DFT results

DFT (PBE) gives monoclinic Sr2ZnWO6 (-0.75% (001) biaxial strain) a distance from W to its farthest first-shell neighbor of 1.938 Å and an out-of-plane strain normal to (001) of 0.895 %.
DFT (r2SCAN) gives WTiSi2 [Pmc21] a distance from W to its farthest first-shell neighbor of 2.601 Å.